DFT results

Within DFT (r2SCAN), Ag8Ga3 intermetallic (#12) is found to have a volume of 16.9 Å³/atom. francium rhodium fluoride (Fr3RhF6) (#225) was studied in DFT (r2SCAN), where its volume equals 22.5 Å³/atom. Within DFT (r2SCAN), PaOCl2 (#55) is found to have a volume of 23.4 Å³/atom. Within DFT (r2SCAN), SrBiO4B (#12) is found to have a volume of 14.1 Å³/atom.